Simulation summary

Compound & Symmetry & Case & Theory & Result \\
\hline
TaAs2 & I4/mmm & - & MACE-MPA-0 (machine-learned potential) & heat of formation -0.24 eV per atom \\
hcp Cd & - & [0001], [11-20] shear strain component = +3% & DFT (PBEsol) & density of states within about 0.2 eV of the Fermi energy 0.242 states/eV per atom; Fermi-surface average of v_F 13.02 10⁵ m/s; direction-averaged ω_p 8.095 eV; mean ρ_0 × λ over crystal directions 11.23 10⁻¹⁶ Ω m²; elastic strain energy 0.711 meV/atom; shear stress 0.358 GPa \\